First-principles data

Crystal & Space group & System & Method & Result & expt. \\
\hline
Nb$_3$VCr$_2$Co$_2$ & Pmm2 & - & r2SCAN & mass per unit volume 8.343 g/cm3; average distance from each atom to its closest neighbor 2.551 Å & - \\
hafnium triselenide & Cmcm & - & r2SCAN+D3(BJ) & mass per unit volume 7.238 g/cm3; average distance from each atom to its closest neighbor 2.529 Å; lattice parameter a 5.390 Å; lattice parameter b 19.03 Å; cell length c 3.716 Å; Hf-site bond length averaged over the 8 nearest neighbours 2.753 Å & - \\
C$_6$H$_4$BClF$_3$PO$_2$ & C2/c & - & r2SCAN+D3(BJ) & mass per unit volume 1.685 g/cm3; average distance from each atom to its closest neighbor 1.255 Å; lattice parameter a 23.31 Å; lattice parameter b 8.682 Å; cell length c 9.445 Å; cell angle beta (conventional cell) 92.00 deg & - \\
Fe4InGaN2 & P-6m2 & - & PBEsol & mass per unit volume 8.245 g/cm3; average distance from each atom to its closest neighbor 2.098 Å; lattice parameter a 2.906 Å; cell length c 12.01 Å; Fe-site bond length averaged over the 3 nearest neighbours 1.905 Å & - \\
Rh$_5$Cu$_3$ & Cmmm & - & r2SCAN & mass per unit volume 11.21 g/cm3; average distance from each atom to its closest neighbor 2.612 Å; lattice parameter a 7.468 Å; lattice parameter b 7.528 Å; cell length c 3.716 Å; Rh-site bond length averaged over the 12 nearest neighbours 2.645 Å & - \\
Si$_2$H$_2$Cl$_4$ & P2$_1$/c & - & r2SCAN+rVV10 & mass per unit volume 1.837 g/cm3; average distance from each atom to its closest neighbor 1.763 Å; lattice parameter a 6.993 Å; lattice parameter b 6.470 Å; cell length c 8.294 Å; cell angle beta (conventional cell) 105.6 deg & - \\
Nb4Pt3Rh & Pmmm & - & r2SCAN & mass per unit volume 13.74 g/cm3; average distance from each atom to its closest neighbor 2.805 Å; lattice parameter a 3.977 Å; lattice parameter b 4.057 Å; cell length c 7.937 Å; Pt-site bond length averaged over the 12 nearest neighbours 2.831 Å & - \\
RhCoNi2Pt2 & Cm & - & PBEsol & mass per unit volume 14.56 g/cm3; average distance from each atom to its closest neighbor 2.501 Å; lattice parameter a 9.865 Å; lattice parameter b 2.662 Å; cell length c 6.023 Å; cell angle beta (conventional cell) 105.1 deg & - \\
La$_3$Ga & P4/mmm & - & PBEsol & mass per unit volume 6.756 g/cm3; average distance from each atom to its closest neighbor 3.299 Å; lattice parameter a 3.726 Å; cell length c 8.613 Å; average first-shell bond length around the La site 3.570 Å & - \\
CaIn2Te4 & I422 & - & HSE06 & mass per unit volume 5.403 g/cm3; average distance from each atom to its closest neighbor 2.904 Å; lattice parameter a 8.233 Å; cell length c 7.075 Å; Ca-site bond length averaged over the 8 nearest neighbours 3.483 Å & - \\
Mg$_3$Cu$_3$P$_4$ & P$\bar{4}$3m & - & r2SCAN & mass per unit volume 3.639 g/cm3; average distance from each atom to its closest neighbor 2.407 Å; lattice parameter a 5.612 Å; P-site bond length averaged over the 6 nearest neighbours 2.448 Å & - \\
ordered Zn$_{0.75}$Hg$_{0.25}$Se & Fmm2 & Amm2 configuration & HSE06 & mass per unit volume 6.022 g/cm3; average distance from each atom to its closest neighbor 2.493 Å; lattice parameter a 8.228 Å; lattice parameter b 8.230 Å; cell length c 11.61 Å & - \\
Sc$_3$IrZn$_2$ & P4/mmm & - & PBEsol & mass per unit volume 7.290 g/cm3; average distance from each atom to its closest neighbor 2.806 Å; lattice parameter a 3.253 Å; cell length c 9.853 Å; Ir-site bond length averaged over the 8 nearest neighbours 2.774 Å & - \\
BaAg$_2$Si & P6$_3$/mmc & - & r2SCAN & mass per unit volume 6.249 g/cm3; average distance from each atom to its closest neighbor 2.842 Å; lattice parameter a 4.545 Å; cell length c 11.33 Å; Ag-site bond length averaged over the 7 nearest neighbours 2.833 Å & - \\
Mg$_3$RuPd$_2$Ge$_3$ & P$\bar{6}$2m & - & r2SCAN & mass per unit volume 6.948 g/cm3; average distance from each atom to its closest neighbor 2.639 Å; lattice parameter a 7.217 Å; cell length c 3.204 Å; Ge-site bond length averaged over the 4 nearest neighbours 2.596 Å & - \\
CaLaAuGa & P$\bar{4}$3m & - & r2SCAN & mass per unit volume 7.209 g/cm3; average distance from each atom to its closest neighbor 3.204 Å; lattice parameter a 7.433 Å & - \\
bismuth monosulfide & C2/m & - & rVV10 & mass per unit volume 7.038 g/cm3; average distance from each atom to its closest neighbor 2.792 Å; lattice parameter a 14.57 Å; lattice parameter b 4.005 Å; cell length c 4.021 Å; cell angle beta (conventional cell) 104.2 deg & BiS (phase not stated): density 7.7 g/cm³ \\
elemental silicon & I4/mmm & - & PBEsol & mass per unit volume 3.295 g/cm3; average distance from each atom to its closest neighbor 2.579 Å; lattice parameter a 3.313 Å; cell length c 2.579 Å; Si-site bond length averaged over the 14 nearest neighbours 2.843 Å & Si (cubic, Fd-3m): density 2.33 g/cm³ (298 K) \\
ordered InAs$_{0.5}$SbP$_{2.5}$ & I$\bar{4}$m2 & - & PBEsol & mass per unit volume 4.961 g/cm3; average distance from each atom to its closest neighbor 2.541 Å; lattice parameter a 4.639 Å; cell length c 21.87 Å; Sb-site bond length averaged over the 4 nearest neighbours 2.584 Å & - \\
MnRh2WO8 & P2/m & - & r2SCAN & mass per unit volume 7.540 g/cm3; average distance from each atom to its closest neighbor 1.935 Å; lattice parameter a 4.557 Å; lattice parameter b 6.065 Å; cell length c 4.563 Å; cell angle beta (conventional cell) 90.24 deg & - \\
Ti2TaSn & P42/mmc & - & r2SCAN & mass per unit volume 9.068 g/cm3; average distance from each atom to its closest neighbor 2.687 Å; lattice parameter a 5.229 Å; cell length c 5.297 Å; Ta-site bond length averaged over the 14 nearest neighbours 3.046 Å & - \\
BaSrPt & P4/nmm & - & PBEsol & mass per unit volume 7.075 g/cm3; lattice parameter a 4.980 Å; Sr-site bond length averaged over the 4 nearest neighbours 3.112 Å & - \\
Ruddlesden–Popper Sr$_3$Ti$_2$O$_7$ & - & - & PBEsol & mass per unit volume 5.115 g/cm3; average distance from each atom to its closest neighbor 2.100 Å; lattice parameter a 3.887 Å; cell length c 20.22 Å; average first-shell bond length around the Sr site 2.652 Å & a = 3.9, c = 20.4 Å (Ruddlesden-Popper) \\
Zr$_3$NbAl$_2$C$_2$ & P$\bar{3}$m1 & P$\bar{3}$m1 ordering, 0% unlike pairs & r2SCAN & mass per unit volume 5.543 g/cm3; average distance from each atom to its closest neighbor 2.444 Å; lattice parameter a 3.270 Å; cell length c 28.76 Å & - \\
Cr$_2$Pt$_9$Cu & I4/mmm & I4/mmm ordering, 56% unlike pairs & PBEsol & mass per unit volume 18.66 g/cm3; average distance from each atom to its closest neighbor 2.710 Å; lattice parameter a 5.451 Å; cell length c 23.04 Å & - \\
Cd$_6$Se$_5$Te & P$\bar{3}$m1 & - & r2SCAN & mass per unit volume 6.942 g/cm3; average distance from each atom to its closest neighbor 2.857 Å; lattice parameter a 4.060 Å; cell length c 20.06 Å; Cd-site bond length averaged over the 6 nearest neighbours 2.880 Å & - \\
TiPdSi$_2$ & Pmmm & - & PBEsol & mass per unit volume 6.319 g/cm3; average distance from each atom to its closest neighbor 2.645 Å; lattice parameter a 3.503 Å; lattice parameter b 3.963 Å; cell length c 3.984 Å; Pd-site bond length averaged over the 12 nearest neighbours 2.702 Å & - \\
BaPdGa & P2$_1$/c & - & r2SCAN & mass per unit volume 6.336 g/cm3; average distance from each atom to its closest neighbor 2.676 Å; lattice parameter a 6.747 Å; lattice parameter b 6.956 Å; cell length c 8.210 Å; cell angle beta (conventional cell) 121.5 deg & - \\
silver tetrachlorogallate & P$\bar{1}$ & - & rev-vdW-DF2 & mass per unit volume 3.316 g/cm3; average distance from each atom to its closest neighbor 2.266 Å; lattice parameter a 6.486 Å; lattice parameter b 6.723 Å; cell length c 7.431 Å; Ag-site bond length averaged over the 2 nearest neighbours 2.585 Å & - \\
MgBePbGeAs$_4$ & C2 & - & HSE06 & mass per unit volume 5.326 g/cm3; average distance from each atom to its closest neighbor 2.381 Å; lattice parameter a 8.144 Å; lattice parameter b 11.50 Å; cell length c 12.90 Å; cell angle beta (conventional cell) 108.3 deg & - \\
MnPd$_8$ & I4/mmm & - & r2SCAN & mass per unit volume 11.22 g/cm3; average distance from each atom to its closest neighbor 2.741 Å; lattice parameter a 8.298 Å; cell length c 3.897 Å; Mn-site bond length averaged over the 12 nearest neighbours 2.745 Å & - \\
Nb$_2$CrMn$_3$Co$_6$ & C2/m & - & PBEsol & mass per unit volume 8.577 g/cm3; average distance from each atom to its closest neighbor 2.486 Å; lattice parameter a 8.228 Å; lattice parameter b 5.764 Å; cell length c 6.480 Å; cell angle beta (conventional cell) 107.7 deg & - \\